Simulation summary

DFT-r2SCAN predicts that the Nb-Ru-Al compound NbRu₄Al₃ [Pmmm] has a formation energy from the elements of -0.70 eV/atom.